DFT results

Within DFT (PBEsol), S at the coincidence-site interface joining Ir(111) to TiN(001) (one solute atom per 1.02 nm², matched at 16:11 surface cells, rotated by 4.3°, TiN strained by 3.6% and 0.3%) (remark: the same calculation in r2SCAN missed its lab check; an idealized interface, with no sites tried inside the TiN) is found to have a Rice-Wang change in the work of separation per solute atom (negative if embrittling) (solute on the Ir fracture surface) of -3.37 eV.
Within LAK on r²SCAN geometries, an O atom (of a hydroxyl; neighbours Zn at 2.02 Å (which has 4 O), Ga at 2.14 Å (6 O), In at 2.28 Å (5 O); H at 0.972 Å; 0.97 Å from the defect) at interstitial H (charge +1; as a hydroxyl; nearest metals Zn at 2.4 Å, Zn at 2.5 Å, Ga at 2.6 Å, Zn at 2.7 Å and In at 2.7 Å) in amorphous multicomponent oxide with In, Ga and Zn cations in a mole ratio of 1:3:2 (remark: such values missed their lab check; a learned potential made the glass) is found to have a quadrupole coupling C_Q of ¹⁷O of -6.59 MHz and a field-gradient asymmetry η of 0.38.
LaNiSi2 in Cmcm (r2SCAN structure, axes c < a < b) was studied in LAK, where its product ρλ of resistivity and mean free path (constant mean free path, along a) equals 14.9 ×10⁻¹⁶ Ω m², its product ρλ of resistivity and mean free path (constant mean free path, along b) equals 24.1 ×10⁻¹⁶ Ω m², its product ρλ of resistivity and mean free path (constant mean free path, along c) equals 11.5 ×10⁻¹⁶ Ω m² and its product ρλ of resistivity and mean free path (constant mean free path, from the conductivity's mean over directions) equals 15.4 ×10⁻¹⁶ Ω m².
Within r²SCAN+rVV10, a 2-atom antimony nucleus on the graphene surface (lowest form found, unreacted with the surface) (remark: this method missed its lab check) is found to have a binding energy per atom against isolated adatoms (positive if bound) of 1.41 eV, an energy to detach one atom as an isolated adatom of 2.82 eV and a binding energy per atom against free atoms (positive if bound) of 1.58 eV.